Simulation summary

crystal & system & theory & remark & ¹⁷O QCC (C_Q) [MHz] & ηQ \\
\hline
amorphous InGaZnO4 of low density (5.53 g/cm³) & O atom (neighbours Ga at 1.94 Å (which has 4 O), Zn at 2.04 Å (4 O), In at 2.26 Å (4 O), In at 2.32 Å (6 O); 2.91 Å from the defect) at an O vacancy holding one H (charge +1; as H on metal; the missing O was bonded to 2 In and 1 Zn; nearest metals In at 1.9 Å, In at 2.0 Å, In at 3.2 Å, Zn at 3.4 Å and In at 3.4 Å) & DFT-r2SCAN & such values missed their lab check; a learned potential made the glass; includes a lasting rearrangement of the glass; the sign means little, as η is near 1 & -3.32 & 1 \\